Simulation summary

compound, symmetry, case, method, remark, result
gas-phase reaction Ru(CO)4(NH3) → Ru(CO)4 + NH3, -, -, a collision-limit estimate on PBE0-D3(BJ), not checked against measurements, log10 of the upper limit to the high-pressure-limit rate constant (s⁻¹) at 200 °C 8.1; log10 of the upper limit to the high-pressure-limit rate constant (s⁻¹) at 300 °C 9.8
monoclinic zirconium(IV) oxide, P21/c, "Cr-for-Zr substitution, charge -1, spin 3/2, about C1 symmetry, nucleus: Zr with 7 O at 2.05 to 2.27 Å, 3.12 Å from the atom with the most spin", HSE06, hardly checked against measurements for such a metal; the isotropic part lacks core polarization, axial hyperfine parameter b of ⁹¹Zr (defined by A∥ = a + 2b) -0.39 MHz
"interfacial In dangling bond backed by two As and one O, with F added, in Al2O3 on In-terminated InAs(001)", -, "0.5 Å into the InAs from interface 2, the lower cation-terminated (001) face of InAs against Al2O3", r²SCAN, "one site in one model; a nearby site is lower; a lower state of another sort isn't counted; the site was built around H, so may be tight; a lower structure may be missing; the passivant also bonds to other atoms; includes a wider rearrangement of the stack; not checked against measurements", "E_pass (vs. F2 molecules, E_F at InAs midgap, exothermic if negative) -3.36 eV; passivation energy ΔE_pass with HF as precursor and 1/2 H2 as by-product (negative = exothermic), E_F at midgap of InAs -0.54 eV"
Q³ α-cristobalite SiO2(101) surface (4.9 SiOH nm⁻²), -, "band of the bend of CH bonded to two C and Hf (the 5th highest in wavenumber of 6 such; 4 modes per cell) at the reacting site after the step O-H* + HfCp2Me2 → O-Hf(C5H5)2Me* + CH4, 1.6 nm² cell", rev-vdW-DF2, such values missed their lab check in r2SCAN+rVV10; the product may have lower forms, intensity-weighted ⟨ν̃_harm⟩ 899 1/cm
a free-standing (111) film of 10 cation layers cut from polar orthorhombic (Pca21) HfO2, -, "polar axis c, with 1 × (F⁻ added on the positive face and O replaced by F on the negative face) per 45 Å² cell", r²SCAN+rVV10, not checked against measurements, "mean bond distance of F with cation coordination number 1 at the P⁺ face 1.94 Å; mean Bader charge, F with CN = 1 (cations), positive-polarization face -0.73 e; average metal–oxygen bond distance for O bonded to 2 cations at the positively poled surface 1.98 Å; mean Bader charge of 2-coordinate oxygen at the positively polarised face -1.24 e; average metal–oxygen bond distance for O bonded to 3 cations at the positively poled surface 2.15 Å; mean Bader charge of 3-coordinate oxygen at the positively polarised face -1.33 e"
N dangling bond (backed by two Si) with added F near the interface of nitrided SiO2 on Si0.75Ge0.25(110) strained to Si, -, 0.2 Å into the Si0.75Ge0.25 from interface 2, HSE06, "one site in one model; the defect moves or rebonds away from this site; the site was built around H, so may be tight; a lower structure may be missing; not checked against measurements", "E_bind(F) referenced to F interstitial 5.9 Å deep in a-SiO2, E_F = E_V of Si0.75Ge0.25, positive for binding -2.21 eV; F binding energy, E_F at the center of the Si0.75Ge0.25 band gap, reference interstitial F 5.9 Å into amorphous SiO2, positive when bound -2.31 eV; binding energy of F referenced to interstitial F (5.9 Å into the amorphous SiO2), Fermi energy at the CBM of Si0.75Ge0.25, positive = bound -2.75 eV"
Ti(N(CH3)2)2Cl2 adsorbed on Si-terminated C54-TiSi2(111) precovered with 5.1 I per nm², -, 1.36 nm² cell, RPBE//rev-vdW-DF2, the same calculation in rev-vdW-DF2 missed its lab check on clean surfaces; it binds differently on the clean surface, "E_ads − E_ads(clean surface), positive if weaker 0.61 eV"
tetragonal rutile tin(IV) oxide, -, "Sb-for-Sn substitution complexed with a Sn vacancy, in its lowest form at each charge", DD-r²SCAN, not checked against measurements, "relaxation volume for q = -2, E_F at the VBM 4.4 Å3; relaxation volume in charge state -2 with the Fermi level at the conduction band minimum -12.9 Å3"
amorphous oxide of In and Ga in the atomic ratio 2:1, -, nearest metal to an H on metal at an O vacancy holding two H (charge 0), HSE06 on r²SCAN geometries, such values missed their lab check; a learned potential made the glass; some sites aren't minima in HSE06; some sites include a lasting rearrangement of the glass, "mean abs(C_Q) of ⁷¹Ga for 9 sites with Ga as that atom 19.0 MHz; smallest absolute ⁷¹Ga NQCC (C_Q) across 9 sites where that atom is Ga 7.1 MHz; upper end of the range of unsigned ⁷¹Ga quadrupole couplings C_Q at 9 such gallium sites 36.2 MHz; 1σ spread in the absolute ⁷¹Ga quadrupole coupling constant C_Q across 9 sites where the atom is Ga 9.1 MHz; mean ⁷¹Ga NQCC magnitude C_Q, averaged over the 5 sites bonded to 3 O and 1 H 18.4 MHz; mean ⁷¹Ga NQCC magnitude C_Q, averaged over the 4 sites bonded to 4 O and 1 H 19.8 MHz"
reaction of adsorbed HCOOH with adsorbed F to give adsorbed HCOO and adsorbed HF on Ir(211) pre-covered with 12.8 F atoms per nm², -, 1.09 nm² cell, rev-vdW-DF2, "this method missed its lab check on clean surfaces' barriers; the layer rearranges into a higher form than its reference, and a lower one may exist; it binds differently on the clean surface; the clean surface's value is doubtful", "transition-state energy relative to that on the clean surface, both referenced to the gas phase 1.80 eV"
IGZO, R3m, Sr-for-In substitution, r²SCAN, -, QTAIM charge of the Sr atom with the defect in the +1 charge state 1.60 e
a parallel bilayer of CdI2 in AbC AbC stacking, -, "sites lettered from the bottom, anions in capitals", LDA, not checked against measurements, interlayer separation measured between the facing planes of atoms 3.280 Å; wavenumber of the rigid-layer shear mode 12.9 1/cm; ω_LBM (rigid layers) 23.5 1/cm
4H-carborundum, P63mc, "Cl-for-C substitution complexed with a vanadium-for-Si substitution, on the quasi-cubic site of C and the quasi-cubic site of Si, net spin 3 μB at charge +1 and 2 μB at charge 0", HSE06, "the spin is unsure; depends on the cell's size; such barriers missed their lab check, and real ones can be far lower", "classical electron trapping barrier from configuration-coordinate potential energy curves, defect charge +1 before capture 0.07 eV; Marcus activation energy for electron capture by the defect in charge state +1 0.01 eV"
the aqueous half-reaction [TiF(OH)4]⁻ + e⁻ ⇌ [TiF(OH)4]²⁻, -, -, ωB97M-V/C-PCM//B3LYP-D4 with no outer waters and a literature proton hydration energy, the same calculation in ωB97M-V/SMD missed its lab check, standard potential E° vs. SHE -1.65 V
otherwise clean (11-20)-oriented InN surface, -, "reaction H2(g) + C2H5* → H* + C2H6(g) (exchange with a surface group; the molecule's H atom bonds to the surface group's C atom, and the rest of the molecule stays on the surface) at a surface In atom, a neighbouring N bears H, 1.40 nm² cell", ωB97M-V//r²SCAN+rVV10, not checked against measurements, "E_ads before reaction (negative = bound) -0.18 eV; reaction energy with both reactants and products at infinite separation -0.19 eV; ΔE_rxn from the separated reactants to the adsorbed products, prior to desorption -0.64 eV; E_des of the gaseous product 0.45 eV"
"hydroxylated α-Al2O3(0001), with 15.3 bridging OH per nm²", -, "reaction O-H* + ZrI4 → O-ZrI3* + HI (first ligand exchange), 1.37 nm² cell", transition-state theory on HSE06-D3(BJ)//r²SCAN+rVV10, r2SCAN+rVV10 missed its lab check on barriers; a higher saddle may lie on the way; a lower path may exist, decadic logarithm of the unimolecular rate constant (s⁻¹) for reaction of the adsorbed complex at 100 °C -9.6; decadic logarithm of the unimolecular rate constant (s⁻¹) for reaction of the adsorbed complex at 200 °C -4.8; decadic logarithm of the unimolecular rate constant (s⁻¹) for reaction of the adsorbed complex at 300 °C -1.6; decadic logarithm of the unimolecular rate constant (s⁻¹) for reaction of the adsorbed complex at 400 °C 0.6
H3PO4-promoted aqueous Ge-Ge hydrolysis in germanium modeled as the GeH(OH)2-GeH3 cluster, -, "3 further explicit waters, etchant at 1 mol/L, direct path with no adduct", PBE0-D3(BJ)/SMD//B3LYP-D4, this method missed its lab check; ωB97M-V's barriers for Ge and SiGe are far above those from measured etch rates, "activation free energy at 25 °C (largest rise from the reactants or any earlier minimum) 145.9 kJ/mol; log₁₀(k_TST/s⁻¹) per bond (25 °C, [etchant] = 1 M) -12.8"
alpha-gallium sesquioxide, R-3c, "Si-for-O substitution, with the pure elements as reservoirs", r²SCAN with HSE06 band edges, an unsure finite-size correction; not checked against measurements, favored charge state for the Fermi level at the gap center 4 e
clean (111) surface of copper, -, "Cl atom (bonded to C, and to Cu of the surface; one of 2 alike) of intact adsorbed CCl4, coverage 1.14 per nm²", r²SCAN+rVV10, "at best metastable, as a reacted form is lower", "Cl-C bond distance 1.80 Å; chlorine–copper bond distance to the surface 2.64 Å; height along the surface normal, measured from the adsorbate-free slab's topmost heavy atom 2.6 Å"
near-interfacial C-site Si in the SiO2/4H-SiC(1-100) system, -, "5.6 Å into the 4H-SiC from interface 1, at a site bonded to 4 Si", HSE06, one site in one model; shallow levels aren't counted, favored charge state with the Fermi energy at the 4H-SiC VBM 1 e; stable defect charge in the n-type limit (E_F = E_CBM) of 4H-SiC 0.00 e
rhombohedral yttrium oxide fluoride, -, Fe-for-Y substitution, HSE06, less sure for a partly filled d or f shell; a charge may not be stable; the host's gap may be too narrow; this method missed its lab check, (0/1+) thermodynamic transition level above the valence band edge 0.73 eV; (0/1+) thermodynamic transition level below the conduction band edge 5.91 eV
O interstitial near the o-HfO2(100)/a-SiO2 interface, -, "1.2 Å into the amorphous SiO2 from interface 1, bonded to 2 O at charge +2, bonded to 1 Hf + 1 Si at charge -2", HSE06, one site in one model; includes a wider rearrangement of the stack; the defect moves or rebonds away from this site; its depth differs with its charge; this method missed its lab check; includes rebonding, configuration coordinate displacement ΔQ for the +2/+1 transition 9.1 amu^½ Å
amorphous oxide of In and Zn in the atomic ratio 1:2, -, "Zn atom (bonded to 3 O; to 4 O without the defect; 2.65 Å from the defect) at an O vacancy (charge +2; the missing O was bonded to 2 In and 2 Zn; nearest metals Zn at 2.2 Å, In at 2.5 Å, Zn at 2.6 Å, In at 2.6 Å and Zn at 3.3 Å)", r²SCAN, "not checked against measurements; a learned potential made the glass; without the cell's charged background, about 0.2 eV higher per unit of positive charge; with the core hole its sign may differ", "ΔE_B(Zn 1s, initial state) with respect to the pristine-film Zn average 0.93 eV; initial-state ΔBE(Zn 1s) vs. the same atom without the defect 1.06 eV"
a-In–Ga–Zn–O with cation ratio In:Ga:Zn = 2:1:3, -, "O atom (bonded to 1 In and 3 Zn; 2.51 Å from the defect) at an O vacancy (charge 0; the missing O was bonded to 1 Ga and 2 Zn; nearest metals Ga at 1.4 Å, Zn at 1.5 Å, Zn at 2.1 Å, Zn at 3.1 Å and In at 3.5 Å)", r²SCAN, such values missed their lab check; a learned potential made the glass, ¹⁷O QCC (C_Q) -2.30 MHz; η (EFG) 0.85
CoAl, Pm-3m, "in tension along [221], other stresses relaxed", r²SCAN, "run without spin, though a magnetic state lies lower at the highest stress; past the first instability in r2SCAN", true stress σ at a tensile strain of 17.5% 33.1 GPa; true stress σ at a tensile strain of 20% 34.0 GPa; true stress σ at a tensile strain of 22.5% 34.4 GPa; true stress σ at a tensile strain of 25% 34.5 GPa; true stress σ at a tensile strain of 27.5% 34.2 GPa; true stress σ at a tensile strain of 30% 33.6 GPa
gaseous Co(O2CH)2, -, name: bis(formato)cobalt, binary-encounter-Bethe (BEB) theory on Hartree-Fock orbitals with an ωB97M-V threshold, not checked against measurements, "k_iz (Maxwellian, T_e = 2 eV) 7e-17 m³/s"
polar orthorhombic HfO2 (space group Pca2_1) with 6.25% of the cations replaced by Si and 6.25% by Sn, -, "stress-free, one quasi-random Hf28Si2Sn2O64 cell", r²SCAN+rVV10, the polar phase is strongly distorted, cell volume normalised by the number of cation sites 33.35 Å3; mean anion polar displacement (fluorite reference) 0.155 Å
a parallel bilayer of CdI2-type ZnBr2 in AbC BcA stacking, -, "sites lettered from the bottom, anions in capitals", LDA, not checked against measurements, E − E(AbC AbC) 2.97 meV per unit cell; interlayer separation measured between the facing planes of atoms 3.168 Å; wavenumber of the rigid-layer shear mode 13.0 1/cm; ω_LBM (rigid layers) 28.2 1/cm
Mg_Mo in free-standing monolayer 2H-MoSe2, -, -, HSE06, "the spin is unsure; such sites, shapes and spins missed their lab check", total magnetic moment (spin only) in charge state 0 2 μB; total magnetic moment (spin only) in charge state -1 3 μB
(2×1)-reconstructed Si0.5Ge0.5(100) with each dimer atom capped by a single Cl, -, "surface Si atom (bonded to Cl and 2 Ge, and to N of the adsorbate; 1.9 Å below the adsorbate-free surface's top heavy atom) beside reacted NF3 (split into FN (on Ge and Si), F (on Si) and F (on Ge)), coverage 0.82 per nm²", r²SCAN+rVV10, one random arrangement of the alloy; other products may be lower, Si-Cl bond distance 2.04 Å; Si-Ge bond length (min) 2.35 Å; length of the longest silicon–germanium bond 2.40 Å; substrate–adsorbate bond distance d(Si–N) 1.73 Å
the gas-phase ligand exchange Ga(CH3)2F + Al(CH3)3 → Ga(CH3)3 + Al(CH3)2F, -, -, ωB97X-D3(BJ), -, change in entropy from reactants to products at 298 K and 1 bar -0.3 J/(mol K); ΣZPE(products) − ΣZPE(reactants) 1.3 kJ/mol
beta-Si3N4 (0001) (clean surface), -, "C atom (in C4H9Si; bonded to 3 H and Si) of reacted SiMe4 (split into C4H9Si (on Si) and 3 × H (on N)), coverage 0.67 per nm²", r²SCAN on r²SCAN+rVV10 geometries, "the surface is metastable, as it has a lower form; other products may be lower", net Bader charge of the carbon atom in the ground state -0.65 e; q_Bader(C) with the core hole (hole charge included) -1.39 e; Bader electrons gained by the adsorbate upon core-hole creation (overestimates the charge transfer) 0.21